| crystal | symmetry | functional | r2SCAN electron-phonon coupling constant λ at a doping of 0.05 holes per atom | r2SCAN ωln for hole doping of 0.05 per atom [meV] | anisotropic Tc at a doping of 0.05 holes per atom (r2SCAN) [K] | r2SCAN superconducting transition temperature at a doping of 0.05 holes per atom [K] |
|---|---|---|---|---|---|---|
| Ba3Sr2In2Se6 | R-3m | r2SCAN | 0.93 | 5.7 | 4.1 | 4.1 |
| NaAg3Sc4S8 | C2 | r2SCAN | 0.44 | 11.2 | 0.8 | 0.7 |